Compound & Symmetry & Theory & Remark & Result & measured \\
\hline
cubic CdTe & - & r2SCAN & - & E_form -0.57 eV atom⁻¹ & formation enthalpy = -24.3 kcal/mol (298 K) \\
La4GeS3 & I4/mmm & r2SCAN with the coupling to phonons & - & γ (r2SCAN, with SOC correction if any) 9.34 mJ/(mol K²) & - \\
NbNi₈ & I4/mmm & r2SCAN+rVV10, for the best-conducting or the mean polarisation & above a zero of ε1 at 1.08 eV that is too damped to count & energy of the first plasmon for the polarisation of highest conductivity or averaged over polarisations 12.68 eV & - \\
Al₃C₃Ti & P6₃/mmc & r2SCAN & - & electron mean free path–resistivity product λρ_0 19.3 10⁻¹⁶ Ω m²; minimum ρλ over the transport axes 13.0 10⁻¹⁶ Ω m²; ρλ along the worst axis 541.8 10⁻¹⁶ Ω m²; spin polarization of the current (negative for minority spin) 0.00 % & - \\
HfTe₃ & P2₁/m & rev-vdW-DF2 & - & net magnetic moment μ 0.00 Bohr magnetons per atom & - \\
CoMn₃Si(221) surface & P2₁3 & r2SCAN & - & surface energy σ 1.92 J m⁻² & - \\
I₄O₃W₂ & C2/m & r2SCAN+D4 & - & calculated density 6.37 g/cm^3; formation energy with respect to competing phases 38 meV per atom; electronic density of states at the Fermi level N(E_F) 0.34 per eV per atom & - \\
Au₁₃Li₃(110) surface & Im3̄m & r2SCAN & - & workfunction 4.10 eV & - \\